DFT results

[r²SCAN] Rb2AgCl7 (I4/mmm): highest phonon frequency at q = 0 for the cell used in the calculation = 355.3 cm⁻¹
[GGA-PBEsol] MgCd3Te4 (Amm2): highest phonon frequency at q = 0 for the cell used in the calculation = 249.9 cm⁻¹